* AgMnCr4S8 [F-43m]: r²SCAN lattice vibrational free energy at 50 K 42 meV/atom, lattice vibrational free energy at 100 K 40 meV/atom, lattice vibrational free energy at 200 K 27 meV/atom, lattice vibrational free energy at 298 K 4 meV/atom, lattice vibrational free energy at 600 K -107 meV/atom, lattice vibrational free energy at 1000 K -313 meV/atom
* Sc2AsTe [P63/mmc]: r²SCAN elastic compliance sum S11 + S12 at 0 K 7.10 1/TPa, S13 at 0 K -2.66 1/TPa, S33 at 0 K 9.24 1/TPa
* MgRuSn4 [I4/mcm]: r²SCAN Mg-projected mean phonon frequency 223 cm^-1, Ru-projected mean phonon frequency 149 cm^-1, Sn-projected mean phonon frequency 117 cm^-1
* Ag2ZnSnTeS3 [Cm], n-type conduction: r2SCAN + SOC (remark: The undoped crystal's own electrons and holes change the coefficient by 10 μV/K or more up to 10¹⁸ per cm³ at 600 K and up to 10¹⁹ at 900 K, and the second set's often at heavier doping and lower temperature too. Those values hang on the gap, and on giving electrons and holes the same relaxation time. r2SCAN usually makes a gap too narrow. HSE06 gives these bands a gap of 0.89 eV) maximum S²σ/τ at 300 K for abs(S) ≥ 100 μV/K 1.3 ×10¹⁰ W/(m K² s), maximum S²σ/τ at 600 K for abs(S) ≥ 100 μV/K 3.9 ×10¹⁰ W/(m K² s), maximum S²σ/τ at 900 K for abs(S) ≥ 100 μV/K 18 ×10¹⁰ W/(m K² s)